Simulation summary

r²SCAN on HSE06 geometries gives interstitial manganese in Si (charge +2, spin 5/2, about Td symmetry, nucleus: Mn with 10 Si at 2.48 to 2.77 Å, part of the defect and with the most spin) (remark: not checked against measurements) a nuclear quadrupole coupling constant of ⁵⁵Mn of 0.00 MHz. r²SCAN on HSE06 geometries predicts that manganese on the silicon site in 4H-SiC (4H polytype, charge -2, spin 5/2, on the hexagonal site of Si, about C3v symmetry, nucleus: Mn with 4 C at 2.06 to 2.07 Å, part of the defect and with the most spin) (remark: not checked against measurements) has a nuclear quadrupole coupling constant of ⁵⁵Mn of 2.96 MHz.